Y5SbP4 (R-3m)
functional: PBEsol+SOC
energy below which phonons contribute half of the electrical resistivity at 77 K: 13 meV

perovskite LiNiH3
functional: r2SCAN
energy below which phonons contribute half of the electrical resistivity at 77 K: 26 meV